When the dissociation of adsorbed CHCHCHCHCHCC into adsorbed CCHCHCHCHCC and H on Mo(110) is calculated with rev-vdW-DF2 (remark: this method missed its lab check), the activation barrier from the adsorbed reactant is 0.53 eV.
When slip along [001] on the (010) plane of platinum germanide PtGe (space group Pnma) (glide-plane interlayer distance 1.86 Å, b the shortest and c the longest cell axis) is calculated with r2SCAN, the slip vector length is 6.126 Å.
When a rearranged form of hydroxylated hexagonal La2O3(0001), with OH, after replacing 7.5 OH per nm² by Br (1.20 nm² cell) is calculated with r2SCAN+rVV10 (remark: a rebuilt layer, which a real surface needn't reach), the mean Bader charge (added Br bonded to 3 La) is -0.78 e and the mean Br-La bond length (added Br bonded to 3 La) is 3.267 Å.
We ran LAK on r2SCAN geometries on an O atom (neighbours Ga at 1.85 Å (which has 4 O), Ga at 1.88 Å (4 O), Zn at 2.05 Å (5 O); 2.61 Å from the defect) at interstitial H (charge -1; as H on metal; nearest metals Ga at 1.7 Å, Ga at 2.0 Å, Zn at 2.9 Å, Ga at 2.9 Å and Ga at 3.4 Å) in a-InGaZnO4 at a low density of 5.53 g/cm³ (remark: such values missed their lab check; a learned potential made the glass; usually not the lowest form at this charge; includes a lasting rearrangement of the glass) and found that its quadrupole coupling C_Q of ¹⁷O is 4.03 MHz and its field-gradient asymmetry η is 0.49.
We ran HSE06 ΔSCF on r2SCAN+rVV10 geometries on a C atom (in C2F3O2; bonded to 2 O and C, and to Si of the surface) of reacted CF3COOH (split into C2F3O2 (on Si) and H (on Si)) on bare Si(100), with buckled dimers (p(2×2)) (coverage 0.85 per nm²) (remark: other products may be lower) and found that its core-level C 1s binding energy (from the vacuum level of the adsorbate-free surface, calibrated to one measured line) is 292.18 eV.
When loss of one Br atom from adsorbed SiH2Br to the surface, forming SiH2* and Br*, on Si-terminated Mo3Si(110) is calculated with rev-vdW-DF2 (remark: this method missed its lab check), the activation barrier from the adsorbed reactant is 0.03 eV.
We ran rev-vdW-DF2 on the band of the symmetric C-H stretch of CH3 bonded to N (2 modes per cell) at the reacting site after the step N-H* + Hf(NEtMe)4 → N-Hf(NEtMe)3* + HNEtMe on α-cristobalite SiO2(101) at a coverage of 4.9 NH2 nm⁻² (1.6 nm² supercell) (remark: not checked against measurements; one of several forms of this termination; the product may have lower forms) and found that its infrared intensity (per cell, field normal to the surface) is 130 km/mol.
When a free-standing (001) film of 2 cation layers cut from monoclinic (P21/c) Hf0.5Zr0.5O2 (Hf and Zr in alternate planes, bare) is calculated with one-shot HSE06 on r2SCAN+rVV10 orbitals and geometries (remark: this method missed its lab check; it may have no barrier to the lower form; only metastable; the k-mesh can miss a band edge), the ionisation energy (from the bulk band edge, face with the higher vacuum level) is 8.12 eV and the ionisation energy (from the bulk band edge, face with the lower vacuum level) is 8.03 eV.
We ran HSE06 on a vacancy of O next to a vacancy of O in beta-Ga2O3 (space group C2/m) (on the O site with 3 Ga neighbours at a mean 1.91 Å and the O site with 4 Ga neighbours at a mean 2.01 Å, net spin 1 μB at charge +3 and 0 μB at charge +2, in a metastable form at charge +2) (remark: one charge is never the lowest (negative U); the pair isn't bound at some charges; such energies were too low in their lab check) and found that its vertical emission energy if radiative (electron capture at charge +3) is 1.11 eV and its vertical photoionization energy (electron release from charge +2) is 3.84 eV.
When the bimolecular gas-phase exchange NbF5 + SiH(CH3)3 → NbHF4 + SiF(CH3)3 is calculated with transition-state theory with Eckart tunneling on PW6B95-D3(BJ)//ωB97X-D3(BJ) (remark: not checked against measurements), the log10 of the rate constant in cm³ molecule⁻¹ s⁻¹ (100 °C, high-pressure limit) is -21.5, the log10 of the rate constant in cm³ molecule⁻¹ s⁻¹ (200 °C, high-pressure limit) is -20.0, the log10 of the rate constant in cm³ molecule⁻¹ s⁻¹ (300 °C, high-pressure limit) is -19.1 and the log10 of the rate constant in cm³ molecule⁻¹ s⁻¹ (400 °C, high-pressure limit) is -18.4.
When diffusion of the Co self-interstitial along the Σ5 (310)[001] symmetric tilt grain boundary in fluorite CoSi2 is calculated with RPBE (remark: not checked against measurements), the segregation energy from the same defect in bulk CoSi2 (negative if bound) is -0.27 eV.
When an In atom (neighbours O at 2.09, 2.10, 2.11, 2.17 and 2.21 Å; nearest metal Ga at 3.07 Å; 2.34 Å from the defect) at an O vacancy (charge +1; the missing O was bonded to 4 In; nearest metals In at 1.9 Å, In at 2.1 Å, In at 2.3 Å, In at 2.5 Å and Ga at 3.4 Å) in amorphous indium gallium oxide with an atomic In:Ga ratio of 2:1 is calculated with LAK on r2SCAN geometries (remark: not checked against measurements; a learned potential made the glass; it may ionize in a larger cell; the isotropic part lacks core polarization; this form is never the stable one in HSE06), the isotropic ¹¹⁵In hyperfine coupling is 222 MHz, the principal ¹¹⁵In hyperfine value (smallest in size) is 210 MHz, the principal ¹¹⁵In hyperfine value (middle in size) is 212 MHz and the principal ¹¹⁵In hyperfine value (largest in size) is 244 MHz.
When an In atom (bonded to 4 O; 3.92 Å from the defect) at interstitial H (charge +1; as a hydroxyl; nearest metals In at 2.7 Å, In at 2.7 Å, In at 2.7 Å, In at 2.8 Å and In at 2.9 Å) in In2O3 (amorphous) is calculated with r2SCAN (remark: not checked against measurements; a learned potential made the glass; without the cell's charged background, about 0.2 eV higher per unit of positive charge; with the core hole its sign may differ), the initial-state In 1s binding-energy shift (relative to its element's mean in the defect-free film) is -0.24 eV and the initial-state In 1s binding-energy shift (relative to the same atom without the defect) is 0.01 eV.
When AlF* → Al* + F* on Ru(0001) is calculated with harmonic transition-state theory on optB88-vdW//rev-vdW-DF2 (remark: the same calculation in rev-vdW-DF2 missed its lab check on barriers), the log10 of the forward rate constant in s⁻¹ (200 °C) is -6.8, the log10 of the forward rate constant in s⁻¹ (300 °C) is -3.5, the log10 of the forward rate constant in s⁻¹ (400 °C) is -1.1, the log10 of the backward rate constant in s⁻¹ (300 °C, per site at unit coverages) is 11.3 and the log10 of the reaction probability per collision from the gas (300 °C) is 0.0.
We ran B2GP-PLYP-D3(BJ)//ωB97X-D3(BJ) on electron-impact ion-pair formation from gas-phase GeBrI giving GeBr⁺ and I⁻ (remark: not checked against measurements) and found that its thermochemical threshold energy at 0 K is 7.11 eV.
When an O atom (bonded to 1 Ga and 3 Zn; 3.51 Å from the defect) at interstitial H (charge +1; as a hydroxyl; nearest metals Ga at 2.3 Å, Zn at 2.3 Å, Ga at 2.4 Å, Ga at 2.6 Å and Zn at 2.8 Å) in amorphous gallium zinc oxide with an atomic Ga:Zn ratio of 1:1 is calculated with r2SCAN (remark: such values missed their lab check; a learned potential made the glass), the quadrupole coupling C_Q of ¹⁷O is 2.96 MHz and the field-gradient asymmetry η is 0.75.
When CH_ads → C_ads + H_ads on Rh(111) (C precoverage = 4.0 nm⁻²) (1.01 nm² surface supercell) is calculated with r2SCAN+rVV10//rev-vdW-DF2 (remark: not checked against measurements; the slab's lower magnetic state isn't used), the reaction energy (each species adsorbed separately) is 0.66 eV.
We ran ωB97M-V//ωB97X-D3(BJ) on the gas-phase dissociation NHtBu → tBu + NH (parent molecule: tert-butylaminyl radical) (remark: not checked against measurements) and found that its bond dissociation energy at 0 K is 3.30 eV.
When HNMe2 adsorbed on bare AlN(10-10) (molecular adsorption, coverage 1.08 nm⁻²) is calculated with ωB97M-V//r2SCAN+rVV10 (remark: not checked against measurements), the adsorption energy (negative if bound) is -2.30 eV.
When gaseous C2H5Cl (name: chloroethane) is calculated with ωB97M-V//ωB97X-D3(BJ) (remark: not checked against measurements), the adiabatic electron affinity (the anion is in loosely held pieces) is 0.17 eV.
We ran LAK ΔSCF on r2SCAN geometries on an In atom (with a share of the trapped electrons; neighbours O at 2.11, 2.17, 2.28, 2.40 and 2.44 Å; nearest metal Zn at 2.81 Å; 2.78 Å from the defect) at interstitial H (charge -1; as a hydroxyl; nearest metals Ga at 2.3 Å, Zn at 2.5 Å, In at 2.7 Å, In at 2.8 Å and Zn at 2.8 Å) in amorphous multicomponent oxide with In, Ga and Zn cations in a mole ratio of 2:1:1 (remark: not checked against measurements; a learned potential made the glass; it may ionize in a larger cell; metals trap two of the electrons, and in HSE06 such forms are almost never as stable as charge +1; includes a lasting rearrangement of the glass; without the cell's charged background, about 0.2 eV higher per unit of positive charge) and found that its core-level In 3d binding-energy shift (relative to its element's mean in the defect-free film) is -0.07 eV.
When the gas-phase dissociative electron attachment e⁻ + WF5(NH2) → WF4(NH2)⁻ + F is calculated with B2GP-PLYP-D3(BJ)//ωB97X-D3(BJ) (remark: not checked against measurements), the thermochemical threshold energy at 0 K is 2.97 eV.
We ran scalar-relativistic r2SCAN on an isolated pair of neutral He and Au atoms (lowest electronic state found, spin-unrestricted) and found that its net number of unpaired spins (0.35 Å apart) is 1, its net number of unpaired spins (0.4 Å apart) is 1, its net number of unpaired spins (0.45 Å apart) is 1, its net number of unpaired spins (0.5 Å apart) is 1, its net number of unpaired spins (0.6 Å apart) is 1 and its net number of unpaired spins (0.7 Å apart) is 1.
When Ir on Y's site in cubic Y2O3 (space group Ia-3) (on the 8a site with 6 O neighbours at a mean 2.28 Å) is calculated with r2SCAN with HSE06 band edges (remark: spin-orbit coupling matters here, and is left out; less sure for a partly filled d or f shell; the host's gap may be too narrow), the transition level above valence band (+3/+2) is 1.03 eV, the transition level below conduction band (+3/+2) is 4.62 eV, the transition level above valence band (+2/+1) is 1.83 eV, the transition level below conduction band (+2/+1) is 3.83 eV, the transition level above valence band (+1/0) is 2.60 eV and the transition level below conduction band (+1/0) is 3.05 eV.